When Ba2 Cd1 (110) (space group #139) (14.8-Å-thick slab) is calculated with HSE06, the DOS within ~0.2 eV of EF is 0.988 states/eV per atom.

We ran PBEsol on the (0001) surface of VCo2Ni (space group R-3m) (12.0 Å film) (remark: doubtful) and found that its DOS within ~0.2 eV of EF is 0.875 states/eV per atom, its spin polarization near the Fermi level is -54.34 % and its largest local spin magnetic moment μ_spin is 1.049 μ_B.

We ran r2SCAN+rVV10 on a sheet of brucite-type H₂CoO₂ (thickness of 3 layers) and found that its DOS within ~0.2 eV of EF is 1.006 states/eV per atom, its spin polarization near the Fermi level is -100 % and its largest local spin magnetic moment μ_spin is 2.707 μ_B.

We ran HSE06 on Ag2 O4 P1 (001) (space group #70) (11.8-Å-thick slab) and found that its DOS within ~0.2 eV of EF is 0.275 states/eV per atom.

When TiNbSb (space group P4/nmm) is calculated with vdW-DF3-opt2, the DOS within ~0.2 eV of EF is 0.607 states/eV per atom.

We ran HSE12s on the (100) surface of TaMo (space group P4/nmm) (4.8 Å film) (remark: doubtful) and found that its DOS within ~0.2 eV of EF is 0.946 states/eV per atom.

When the (11-20) surface of Sc4Pd2NiZn (space group R-3m) (9.2 Å film) is calculated with r2SCAN, the DOS within ~0.2 eV of EF is 0.839 states/eV per atom.

We ran TASK on AuSnSb2 (space group I-42d) and found that its DOS within ~0.2 eV of EF is 0.471 states/eV per atom.

When Ta4Mo (space group I4/m) is calculated with BLYP, the DOS within ~0.2 eV of EF is 1.092 states/eV per atom.

We ran r2SCAN+SOC on Pt4 Rh1 (space group #166) and found that its DOS within ~0.2 eV of EF is 1.636 states/eV per atom.

We ran r2SCAN on Ag1 Ni1 Zr4 (101) (space group #124) (8.2-Å-thick slab) and found that its DOS within ~0.2 eV of EF is 1.192 states/eV per atom.

When Ag5 In1 Sr1 (100) (space group #119) (3.6-Å-thick slab) is calculated with BEEF-vdW (remark: doubtful), the DOS within ~0.2 eV of EF is 0.460 states/eV per atom.